According to r2SCAN+rVV10, Cu3VS4 (I-42m) has a formation energy per atom of -0.62 eV atom⁻¹.
At the r2SCAN+rVV10 level, tetragonal Cs1 Li1 S4 W1 (I-4, tetragonal) shows a formation energy per atom of -1.03 eV atom⁻¹.